Calculated properties

crystal & case & method & remark & vacancy-hop activation energy relative to W self-diffusion (migration barrier difference minus binding energy) [eV] \\
\hline
substitutional B on the W site in amorphous WN & avg. over sites & r2SCAN meta-GGA & not checked against measurements; a learned potential made the glass; some hops differ from the host atom's; only 2 sites gave a value; sites were chosen for an easy hop of the host's atom & -0.16 \\
substitutional Ag on the W site in amorphous WSi$_2$ & avg. over sites & PBEsol on r²SCAN geometries & not checked against measurements; a learned potential made the glass; other atoms move most in some hops; some hops end in hardly any well; some hops differ from the host atom's; sites were chosen for an easy hop of the host's atom & -1.90 \\
substitutional Ag on the W site in amorphous WN & avg. over sites & RPBE on r²SCAN geometries & not checked against measurements; a learned potential made the glass; some hops differ from the host atom's; only 2 sites gave a value; sites were chosen for an easy hop of the host's atom & -1.03 \\
substitutional Rh on the W site in amorphous WN & avg. over sites & r2SCAN meta-GGA & not checked against measurements; a learned potential made the glass; some hops end in hardly any well; some hops differ from the host atom's; sites were chosen for an easy hop of the host's atom & -0.25 \\